Computed values

We ran r2SCAN on BaPd2Sb2 (P4/nmm, tetragonal) and found that its magnetic moment is 0.00 μ_B/atom.
When GaCr5Se8 (C2/m, monoclinic) is calculated with r2SCAN, the magnetic moment is 1.07 μ_B/atom.
We ran PBEsol on Y12Ni6Pb (Im-3, cubic) and found that its magnetic moment is 0.00 μ_B/atom.
We ran PBEsol on AlB2-type YB2 and found that its magnetic moment is 0.00 μ_B/atom.
We ran r2SCAN on CsAsTeO6 (P312) and found that its magnetic moment is 0.00 μ_B/atom.
We ran r2SCAN on Cd5TeSe4 (I-4) and found that its magnetic moment is 0.00 μ_B/atom.
We ran r²SCAN+rVV10 on (HI)(I2) (P-1, triclinic) and found that its magnetic moment is 0.00 μ_B/atom.
When 2H-CuCrO2 is calculated with r²SCAN+U, the magnetic moment is 0.00 μ_B/atom.